{"compound": "monoclinic Ca3SiO6", "space_group": "C2/c", "method": "DFT-HSE06", "calculated bandgap [eV]": 5.84}